Calculated properties

Ni8Pt (space group I4/mmm), (100)-oriented surface, thickness t = 11.2 Å
functional: HSEsol
remark: doubtful: it includes the strain energy of another functional's geometry
E_surf: 1.80 J m-2

MgRh2Zn2 (space group P4/mbm), (100)-oriented surface, thickness t = 10.3 Å
functional: r2SCAN meta-GGA
E_surf: 1.71 J m-2

O6Rh2W (space group P42/mnm), (001)-oriented surface, thickness t = 18.0 Å
functional: r2SCAN meta-GGA
E_surf: 1.65 J m-2

CoIrSi2Sr (space group I-4m2), (100)-oriented surface, thickness t = 8.0 Å
functional: OFR2
remark: doubtful: it includes the strain energy of another functional's geometry
E_surf: 1.58 J m-2

AuInSc (space group P63/mmc), (10-10)-oriented surface, thickness t = 4.1 Å
functional: GGA-PBEsol
E_surf: 1.39 J m-2

BaCuBi (space group P-6m2), (11-20) surface, 4.6 Å film
functional: HSE06 hybrid DFT
remark: doubtful: it includes the strain energy of another functional's geometry
E_surf: 0.57 J m-2

TiTaPtAl3 (space group Amm2), (010) surface, 11.6 Å film
functional: HISS
remark: doubtful: it includes the strain energy of another functional's geometry
E_surf: 2.14 J m-2

LaNi4Zn2 (space group I4/mmm), (101)-oriented surface, thickness t = 11.7 Å
functional: HSE06 hybrid DFT
remark: doubtful: it includes the strain energy of another functional's geometry
E_surf: 1.41 J m-2

In6NiRh5 (space group P2/m), (001)-oriented surface, thickness t = 20.5 Å
functional: HSE06 hybrid DFT
remark: doubtful: it includes the strain energy of another functional's geometry
E_surf: 1.20 J m-2

Al4As3GaP2 (space group I-4m2), (100)-oriented surface, thickness t = 7.9 Å
functional: r2SCAN meta-GGA
E_surf: 0.89 J m-2

AuTa8 (space group I4/mmm), (110)-oriented surface, thickness t = 6.8 Å
functional: MACE-MPA-0 (machine-learned potential)
E_surf: 2.67 J m-2

AsCaPPd2 (space group I4mm), (100)-oriented surface, thickness t = 6.3 Å
functional: r2SCAN+D3(BJ)
E_surf: 1.27 J m-2

Co2Ni3Al2 (space group C2/m), (100) surface, 7.5 Å film
functional: HISS
remark: doubtful: it includes the strain energy of another functional's geometry
E_surf: 1.90 J m-2

CaCuSb (space group P63/mmc), (11-20)-oriented surface, thickness t = 8.8 Å
functional: HSE03+SOC
remark: doubtful: it includes the strain energy of another functional's geometry
E_surf: 0.85 J m-2

InPdSr (space group Pnma), (001)-oriented surface, thickness t = 12.7 Å
functional: r2SCAN meta-GGA
E_surf: 0.89 J m-2

TaTi (space group P4/nmm), (100)-oriented surface, thickness t = 11.4 Å
functional: r2SCAN meta-GGA
E_surf: 2.12 J m-2

Os2Si2Y (space group I4/mmm), (100)-oriented surface, thickness t = 4.1 Å
functional: GGA-PBEsol
E_surf: 2.55 J m-2

InNi4Sn6 (space group I-42m), (001)-oriented surface, thickness t = 14.1 Å
functional: r2SCAN meta-GGA
E_surf: 0.46 J m-2

Ir3Nb (space group P63/mmc), (0001)-oriented surface, thickness t = 8.9 Å
functional: r2SCAN+SOC
E_surf: 2.78 J m-2

Ca2Zn3 (space group P4/mbm), (100)-oriented surface, thickness t = 10.6 Å
functional: GGA-PBEsol
E_surf: 0.69 J m-2

Pd2Sc3Zn3 (space group P-62m), (10-10)-oriented surface, thickness t = 17.9 Å
functional: r2SCAN meta-GGA
E_surf: 1.62 J m-2

CN2Nb3 (space group P21), (010)-oriented surface, thickness t = 15.6 Å
functional: r2SCAN+D3(BJ)
E_surf: 2.96 J m-2

Ir2MgTa (space group P4/mmm), (110)-oriented surface, thickness t = 6.3 Å
functional: GGA-PBEsol
E_surf: 2.41 J m-2

Cu4PdY5 (space group P4/mmm), (110)-oriented surface, thickness t = 9.7 Å
functional: GGA-PBEsol
E_surf: 1.19 J m-2

Al2La2Se (space group R-3m), (11-20)-oriented surface, thickness t = 8.7 Å
functional: GGA-PBEsol
E_surf: 1.22 J m-2

HfPd2Si2 (space group I4/mmm), (100)-oriented surface, thickness t = 5.8 Å
functional: GGA-PBEsol
E_surf: 1.95 J m-2

Au2Ba5Sr2 (space group P-3m1), (11-20)-oriented surface, thickness t = 4.5 Å
functional: MACE-MPA-0 (machine-learned potential)
E_surf: 0.30 J m-2

NbNi2TiZn2 (space group P-3m1), (11-20)-oriented surface, thickness t = 8.5 Å
functional: PET-OMat-S (machine-learned potential)
E_surf: 1.86 J m-2

Cu2Nb (space group I4/mmm), (101)-oriented surface, thickness t = 10.5 Å
functional: PET-OMAD-S (machine-learned potential)
E_surf: 2.17 J m-2

PbO2 (lead(IV) oxide) (space group Pnma), (100)-oriented surface, thickness t = 8.1 Å
functional: GGA-PBEsol
E_surf: 0.55 J m-2

Au3Ag (space group P63/mmc), (0001) surface, 4.8 Å film
functional: r2SCAN meta-GGA
E_surf: 0.79 J m-2

BeOsSi (space group I4mm), (100)-oriented surface, thickness t = 8.9 Å
functional: SG4
E_surf: 3.36 J m-2